When Ga2ScB2N5 [R3m, rhombohedral] (same cell size and shape as Ga2AlB2N5) is calculated with DFT-r2SCAN, the mean NN distance is 1.688 Å and the ⟨d⟩ from the Sc site to its 4 NNs is 1.967 Å. When alpha-Sn [Fd-3m, cubic] (+1.5% shear deformation between [001] and [110]) is calculated with DFT-r2SCAN, the mean NN distance is 2.837 Å, the shortest Sn–neighbor distance in the first coordination shell is 2.837 Å and the maximum distance from Sn to its first-shell neighbors is 2.852 Å. When MgAu5Zn2 [I4/mmm] (on the lattice of MgAu5Ag2) is calculated with DFT-PBEsol, the mean NN distance is 2.793 Å and the ⟨d⟩ from the Zn site to its 12 NNs is 2.814 Å. We ran DFT-r2SCAN on Cs4PtO4 [C2/m, monoclinic] (+3% (001) biaxial strain, out-of-plane dimension fixed) and found that its mean NN distance is 2.407 Å, its shortest O–neighbor distance in the first coordination shell is 1.953 Å and its maximum distance from O to its first-shell neighbors is 1.953 Å. We ran DFT-PBEsol on YbHg2P2 [P-3m1, trigonal] (remark: doubtful) and found that its mean NN distance is 2.655 Å and its lattice constant c is 6.739 Å. We ran DFT-r2SCAN on ScTaRuIn [P4mm, tetragonal] (same cell size and shape as ScZrRuIn) and found that its mean NN distance is 2.832 Å and its ⟨d⟩ from the Ta site to its 13 NNs is 3.010 Å. We ran DFT-r2SCAN on Hf10Al6N [P-31m] (on the lattice of Hf10Ga6N) and found that its mean NN distance is 2.576 Å and its ⟨d⟩ from the Al site to its 12 NNs is 2.987 Å. We ran r2SCAN+rVV10 on GeAs4S7 [P-3m1, trigonal] (same cell size and shape as GeSb4S7) and found that its mean NN distance is 2.618 Å and its ⟨d⟩ from the As site to its 6 NNs is 2.670 Å. We ran DFT-r2SCAN on Nb2Mo2AgCu3 [P4mm, tetragonal] (+1.6% (001) biaxial strain, out-of-plane dimension fixed) and found that its mean NN distance is 2.673 Å, its shortest Mo–neighbor distance in the first coordination shell is 2.633 Å and its maximum distance from Mo to its first-shell neighbors is 3.323 Å. When TaMnNi5Rh [Pmmm] (+1.6% uniaxial strain along [010], other dimensions held) is calculated with DFT-r2SCAN, the mean NN distance is 2.550 Å, the shortest Mn–neighbor distance in the first coordination shell is 2.583 Å and the maximum distance from Mn to its first-shell neighbors is 2.609 Å. When spinel MgSc2S4 (+3% uniaxial deformation along [001], cell otherwise fixed) is calculated with DFT-PBEsol, the mean NN distance is 2.502 Å, the shortest Sc–neighbor distance in the first coordination shell is 2.579 Å and the maximum distance from Sc to its first-shell neighbors is 2.599 Å. When LiNbFeSn [F-43m, cubic] (+1% (001) biaxial strain, out-of-plane dimension fixed) is calculated with DFT-HSE06, the mean NN distance is 2.648 Å, the shortest Nb–neighbor distance in the first coordination shell is 2.648 Å and the maximum distance from Nb to its first-shell neighbors is 2.648 Å. We ran DFT-r2SCAN on InAlO3 [R3c, rhombohedral] (same cell size and shape as BiAlO3) and found that its mean NN distance is 1.988 Å and its ⟨d⟩ from the In site to its 6 NNs is 2.241 Å. We ran DFT-r2SCAN on Tl2MnF4 [I4/mmm] (on the lattice of Cs2MnF4) and found that its mean NN distance is 2.367 Å and its ⟨d⟩ from the Tl site to its 9 NNs is 3.048 Å. We ran DFT-PBEsol on Sm4SnPTe2 [P2/m, monoclinic] (same cell size and shape as La4SnPTe2) and found that its mean NN distance is 3.082 Å and its ⟨d⟩ from the Sm site to its 6 NNs is 3.166 Å. We ran DFT-r2SCAN on Ag2AlO4 [I4_1/a, tetragonal] (same cell size and shape as Ag2InO4) and found that its mean NN distance is 1.977 Å and its ⟨d⟩ from the Al site to its 8 NNs is 2.291 Å.